Simulation summary

ordered Sn0.25Si0.25Ge0.5(100) (space group C2/m, No. 12), 13.7 Å film, hydrogen-capped by PBE → E_vac − E_CBM 4.25 eV
ordered Hf0.5Ti0.5O2(100) (space group Pmma, No. 51), 5.8 Å film by HSE06 → E_vac − E_CBM 3.72 eV